Simulation summary

- Sc<sub>4</sub>NiPd<sub>2</sub> intermetallic in R-3m: r²SCAN spectral reflectance R(λ) at 450 nm 35 %, spectral reflectance R(λ) at 550 nm 39 %, spectral reflectance R(λ) at 633 nm 51 %, spectral reflectance R(λ) at 650 nm 53 %
- KMgZnCl5 in C2/c: r2SCAN+rVV10 average K Bader charge 0.87 e, average Mg Bader charge 1.75 e, average Zn Bader charge 1.19 e, average Cl Bader charge -0.76 e
- La<sub>8</sub>Po<sub>3</sub>O<sub>8</sub>Se in P4/mmm: r²SCAN mean La Bader volume 20.6 Å³, mean Po Bader volume 45.7 Å³, mean O Bader volume 13.9 Å³, mean Se Bader volume 38.4 Å³
- Ca<sub>4</sub>GaSi<sub>3</sub> (calcium gallium silicide) in Pmm2: r²SCAN electronic density of states at the Fermi level N(E<sub>F</sub>) 0.22 per eV per atom